compound & symmetry & functional & remark & conduction-band effective mass [mₑ] \\
\hline
Sn4S5Se3 & Pm, #6 & PBE+D3(BJ) & doubtful & 0.31 \\